Simulation summary

Within r2SCAN, Cs2Na2ThO4 in C2/m is found to have a bulk over shear modulus of 2.00, a longitudinal sound speed of 3.57 km/s, a transverse sound speed of 1.96 km/s, a mean sound speed of 2.18 km/s, a Debye temperature of 236 K and a minimum lattice thermal conductivity of 0.55 W/(m K).

Sc2MgPd in P4/mmm, tetragonal was studied in r2SCAN (remark: metallic, and in good metals electrons carry most of the heat), where its bulk over shear modulus equals 2.06, its longitudinal sound speed equals 5.05 km/s, its transverse sound speed equals 2.74 km/s, its mean sound speed equals 3.06 km/s, its Debye temperature equals 333 K and its minimum lattice thermal conductivity equals 0.78 W/(m K).

Bi4MgO8 in P1, triclinic was studied in r2SCAN, where its bulk over shear modulus equals 2.34, its longitudinal sound speed equals 3.66 km/s, its transverse sound speed equals 1.91 km/s, its mean sound speed equals 2.14 km/s, its Debye temperature equals 255 K and its minimum lattice thermal conductivity equals 0.67 W/(m K).

Ba8Rh3Se in R-3m, rhombohedral was studied in r2SCAN+rVV10 (remark: metallic, and in good metals electrons carry most of the heat), where its bulk over shear modulus equals 1.95, its longitudinal sound speed equals 2.16 km/s, its transverse sound speed equals 1.19 km/s, its mean sound speed equals 1.33 km/s, its Debye temperature equals 113 K and its minimum lattice thermal conductivity equals 0.20 W/(m K).

Ba2IrPtIn4 in Amm2 was studied in r2SCAN (remark: metallic, and in good metals electrons carry most of the heat), where its bulk over shear modulus equals 1.92, its longitudinal sound speed equals 3.15 km/s, its transverse sound speed equals 1.75 km/s, its mean sound speed equals 1.95 km/s, its Debye temperature equals 194 K and its minimum lattice thermal conductivity equals 0.41 W/(m K).

Within r2SCAN, SrAl2O4 in P6122, hexagonal is found to have a bulk over shear modulus of 2.09, a longitudinal sound speed of 6.65 km/s, a transverse sound speed of 3.59 km/s, a mean sound speed of 4.01 km/s, a Debye temperature of 499 K and a minimum lattice thermal conductivity of 1.3 W/(m K).

Within r2SCAN+rVV10, Ca5Sn2Te2 in Cmce, orthorhombic is found to have a bulk over shear modulus of 1.49, a longitudinal sound speed of 4.35 km/s, a transverse sound speed of 2.59 km/s, a mean sound speed of 2.87 km/s, a Debye temperature of 274 K and a minimum lattice thermal conductivity of 0.55 W/(m K).

Th5Np3S8 in R-3m, rhombohedral was studied in r2SCAN (remark: metallic, and in good metals electrons carry most of the heat), where its bulk over shear modulus equals 2.79, its longitudinal sound speed equals 4.10 km/s, its transverse sound speed equals 2.02 km/s, its mean sound speed equals 2.27 km/s, its Debye temperature equals 237 K and its minimum lattice thermal conductivity equals 0.56 W/(m K).

Within r2SCAN+U, BaFe2O4 in Cmc21, orthorhombic is found to have a bulk over shear modulus of 2.27, a longitudinal sound speed of 4.94 km/s, a transverse sound speed of 2.60 km/s, a mean sound speed of 2.91 km/s, a Debye temperature of 347 K and a minimum lattice thermal conductivity of 0.91 W/(m K).

Within r2SCAN, TiV3Mn4 in Pmmm, orthorhombic (remark: metallic, and in good metals electrons carry most of the heat) is found to have a bulk over shear modulus of 0.88, a longitudinal sound speed of 5.03 km/s, a transverse sound speed of 3.38 km/s, a mean sound speed of 3.69 km/s, a Debye temperature of 464 K and a minimum lattice thermal conductivity of 1.2 W/(m K).

Within r2SCAN, cotunnite-type BaF2 is found to have a bulk over shear modulus of 2.91, a longitudinal sound speed of 4.04 km/s, a transverse sound speed of 1.96 km/s, a mean sound speed of 2.20 km/s, a Debye temperature of 251 K and a minimum lattice thermal conductivity of 0.65 W/(m K). Experimentally, BaF2 (cubic, Fm-3m) has a Debye temperature of 283 K. Experimentally, BaF2 (fluorite, Fm-3m) has a longitudinal speed of sound of 4.342 km/s (298 K, Hill average, pulse superposition) and a transverse speed of sound of 2.28 km/s (polycrystal).

Cr2PSe6 in P-31m was studied in r2SCAN+rVV10 (remark: metallic, and in good metals electrons carry most of the heat), where its bulk over shear modulus equals 2.90, its longitudinal sound speed equals 3.44 km/s, its transverse sound speed equals 1.67 km/s, its mean sound speed equals 1.88 km/s, its Debye temperature equals 203 K and its minimum lattice thermal conductivity equals 0.50 W/(m K).

Within r2SCAN, Mn2CrSe3S in Cm, monoclinic (remark: metallic, and in good metals electrons carry most of the heat) is found to have a bulk over shear modulus of 2.00, a longitudinal sound speed of 4.32 km/s, a transverse sound speed of 2.37 km/s, a mean sound speed of 2.64 km/s, a Debye temperature of 291 K and a minimum lattice thermal conductivity of 0.69 W/(m K).

C11H12N4O8Zn2 in P-1, triclinic was studied in r2SCAN+rVV10, where its bulk over shear modulus equals 2.88, its longitudinal sound speed equals 4.03 km/s, its transverse sound speed equals 1.96 km/s, its mean sound speed equals 2.21 km/s, its Debye temperature equals 312 K and its minimum lattice thermal conductivity equals 1.0 W/(m K).

Ba2NiPt in R3m, rhombohedral was studied in r2SCAN+rVV10 (remark: metallic, and in good metals electrons carry most of the heat), where its bulk over shear modulus equals 3.55, its longitudinal sound speed equals 2.30 km/s, its transverse sound speed equals 1.04 km/s, its mean sound speed equals 1.17 km/s, its Debye temperature equals 107 K and its minimum lattice thermal conductivity equals 0.23 W/(m K).

Within r2SCAN, Ca2MgRh4As3 in P-4m2, tetragonal (remark: metallic, and in good metals electrons carry most of the heat) is found to have a bulk over shear modulus of 3.02, a longitudinal sound speed of 5.04 km/s, a transverse sound speed of 2.42 km/s, a mean sound speed of 2.72 km/s, a Debye temperature of 310 K and a minimum lattice thermal conductivity of 0.81 W/(m K).

Within r2SCAN, Li7VN4 in P42/nmc is found to have a bulk over shear modulus of 1.21, a longitudinal sound speed of 8.58 km/s, a transverse sound speed of 5.38 km/s, a mean sound speed of 5.92 km/s, a Debye temperature of 845 K and a minimum lattice thermal conductivity of 2.5 W/(m K).

Within r2SCAN, YbOs2Al10 in Cmcm, orthorhombic (remark: metallic, and in good metals electrons carry most of the heat) is found to have a bulk over shear modulus of 1.62, a longitudinal sound speed of 5.94 km/s, a transverse sound speed of 3.45 km/s, a mean sound speed of 3.83 km/s, a Debye temperature of 451 K and a minimum lattice thermal conductivity of 1.1 W/(m K).

Within r2SCAN, LiMo2O5(AsO4) in Pmmn, orthorhombic is found to have a bulk over shear modulus of 2.51, a longitudinal sound speed of 4.87 km/s, a transverse sound speed of 2.48 km/s, a mean sound speed of 2.78 km/s, a Debye temperature of 343 K and a minimum lattice thermal conductivity of 0.93 W/(m K).

NbPd6In in P4/mmm, tetragonal was studied in r2SCAN (remark: metallic, and in good metals electrons carry most of the heat), where its bulk over shear modulus equals 2.30, its longitudinal sound speed equals 5.07 km/s, its transverse sound speed equals 2.66 km/s, its mean sound speed equals 2.97 km/s, its Debye temperature equals 354 K and its minimum lattice thermal conductivity equals 0.93 W/(m K).

Ti4NbZn3 in Pmmm, orthorhombic was studied in r2SCAN (remark: metallic, and in good metals electrons carry most of the heat), where its bulk over shear modulus equals 2.26, its longitudinal sound speed equals 5.53 km/s, its transverse sound speed equals 2.91 km/s, its mean sound speed equals 3.26 km/s, its Debye temperature equals 386 K and its minimum lattice thermal conductivity equals 1.0 W/(m K).

pyrochlore Tb2Ru2O7 was studied in r2SCAN, where its bulk over shear modulus equals 2.20, its longitudinal sound speed equals 6.53 km/s, its transverse sound speed equals 3.47 km/s, its mean sound speed equals 3.88 km/s, its Debye temperature equals 505 K and its minimum lattice thermal conductivity equals 1.4 W/(m K).

Within r2SCAN, Ca2Pt4ZnGa3 in P-4m2, tetragonal (remark: metallic, and in good metals electrons carry most of the heat) is found to have a bulk over shear modulus of 3.50, a longitudinal sound speed of 4.00 km/s, a transverse sound speed of 1.82 km/s, a mean sound speed of 2.05 km/s, a Debye temperature of 231 K and a minimum lattice thermal conductivity of 0.61 W/(m K).

C12H12Br4CuN2 in P-1, triclinic was studied in r2SCAN+rVV10, where its bulk over shear modulus equals 2.05, its longitudinal sound speed equals 2.74 km/s, its transverse sound speed equals 1.49 km/s, its mean sound speed equals 1.66 km/s, its Debye temperature equals 215 K and its minimum lattice thermal conductivity equals 0.60 W/(m K).

Within r2SCAN, Zr4IrZn3 in Pmmm, orthorhombic (remark: metallic, and in good metals electrons carry most of the heat) is found to have a bulk over shear modulus of 3.11, a longitudinal sound speed of 4.65 km/s, a transverse sound speed of 2.21 km/s, a mean sound speed of 2.48 km/s, a Debye temperature of 281 K and a minimum lattice thermal conductivity of 0.73 W/(m K).

Within r2SCAN, Mg3MoO6 in R3, rhombohedral is found to have a bulk over shear modulus of 1.90, a longitudinal sound speed of 7.81 km/s, a transverse sound speed of 4.34 km/s, a mean sound speed of 4.84 km/s, a Debye temperature of 659 K and a minimum lattice thermal conductivity of 1.9 W/(m K).

Within r2SCAN, Sr4Zn2GaSi5 in P-6m2, hexagonal (remark: metallic, and in good metals electrons carry most of the heat) is found to have a bulk over shear modulus of 1.44, a longitudinal sound speed of 5.12 km/s, a transverse sound speed of 3.08 km/s, a mean sound speed of 3.40 km/s, a Debye temperature of 353 K and a minimum lattice thermal conductivity of 0.76 W/(m K).

MgTi2Fe8Ga in R3m was studied in r2SCAN (remark: metallic, and in good metals electrons carry most of the heat), where its bulk over shear modulus equals 1.38, its longitudinal sound speed equals 5.73 km/s, its transverse sound speed equals 3.48 km/s, its mean sound speed equals 3.84 km/s, its Debye temperature equals 486 K and its minimum lattice thermal conductivity equals 1.3 W/(m K).

Within r2SCAN, Y2RuSi2 in C2/m (remark: metallic, and in good metals electrons carry most of the heat) is found to have a bulk over shear modulus of 1.64, a longitudinal sound speed of 5.90 km/s, a transverse sound speed of 3.43 km/s, a mean sound speed of 3.80 km/s, a Debye temperature of 418 K and a minimum lattice thermal conductivity of 0.97 W/(m K).

Within r2SCAN, SrAlSiH in P3m1, trigonal is found to have a bulk over shear modulus of 1.26, a longitudinal sound speed of 6.08 km/s, a transverse sound speed of 3.78 km/s, a mean sound speed of 4.16 km/s, a Debye temperature of 463 K and a minimum lattice thermal conductivity of 1.1 W/(m K).

Within r2SCAN+U, Mn(SO4)2 in R3 is found to have a bulk over shear modulus of 1.34, a longitudinal sound speed of 5.70 km/s, a transverse sound speed of 3.49 km/s, a mean sound speed of 3.85 km/s, a Debye temperature of 499 K and a minimum lattice thermal conductivity of 1.3 W/(m K).

V2Zn in Fmmm, orthorhombic was studied in r2SCAN (remark: metallic, and in good metals electrons carry most of the heat), where its bulk over shear modulus equals 2.22, its longitudinal sound speed equals 6.16 km/s, its transverse sound speed equals 3.27 km/s, its mean sound speed equals 3.65 km/s, its Debye temperature equals 458 K and its minimum lattice thermal conductivity equals 1.3 W/(m K).